| compound | space group | system | method | result |
|---|---|---|---|---|
| Mg2CdS3 | Fdd2 | - | HSE06 | cell volume per atom 23.6 A^3/atom |
| Nb2Ni9Cu | P4/mmm | Co-on-Cu substitution (Co_Cu), 1 out of 4 | PET-OMat-S (machine-learned potential) | substitutional energy 0.54 eV |
| CaYCuTe3 | P21/m | (010) slab, 8.4 Å thick film | HSE12s | ionization potential (IP) 5.39 eV |
| InSnGaTe3 | Fmm2 | - | LDA | DOS within ~0.4 eV of E_F 0.444 states/eV per atom |
| Tl5In3C6 | Pm | - | PET-MAD-S 1.6 (machine-learned potential) | elastic Debye temperature θ_D 262.7 K |
| Sr5Bi3O | Fmmm | Sb substituting for Bi (9-fold site), 1 in 12 | r²SCAN | DOS within ~0.4 eV of E_F 0.178 states/eV per atom |
| Ti2SiSb3 | P-4m2 | - | LDA | DOS within ~0.4 eV of E_F 0.408 states/eV per atom |
| ordered Cs0.5K1.5AuSb | Pm | neutral Cs vacancy (V_Cs), 32-site supercell | DSH | calculated largest energy gap near the Fermi level 1.109 eV; net spin magnetisation per cell 1 Bohr magnetons; maximum atom-resolved spin moment 0.098 Bohr magnetons |